DFT results

DFT (r2SCAN) gives a (112̄0) slab of AlCo (space group P3m1) (film 6.7 angstroms in thickness) an E_surf of 1.66 J m⁻².